DFT results

Formula; Space group; Theory; Result
ordered In0.8Al0.2As0.6Sb0.4; R3m; DFT (r2SCAN); "unit-cell edge length a 4.383 Å; c 53.98 Å; ρ_calc 5.294 g/cm³; average nearest-neighbor distance 2.655 Å; shortest interatomic distance d_min 2.617 Å"
Y8As4PSe3; R-3m; DFT (r2SCAN); "unit-cell edge length a 8.179 Å; c 20.02 Å"